With PET-OMat-S (machine-learned potential), we obtain for Al$_{7}$N$_{2}$P$_{2}$Sb$_{3}$ (R3m) a volume of 21.1 Å³/atom.

With GAM, we obtain for MgBe2Zn2S5 (R3m) a volume of 18.8 Å³/atom.

With r²SCAN, we obtain for intermetallic Ru$_{4}$Rh$_{2}$NiAl$_{7}$ (C2/m) (at 9 GPa) a volume of 12.5 Å³/atom.

With MACE-MPA-0 (machine-learned potential), we obtain for NaAl2TaO6 (R-3) a volume of 11.4 Å³/atom.